First-principles data

r2SCAN run on ScRuSn2 (Cmce) finished: total magnetic moment per atom = 0.00 Bohr magnetons per atom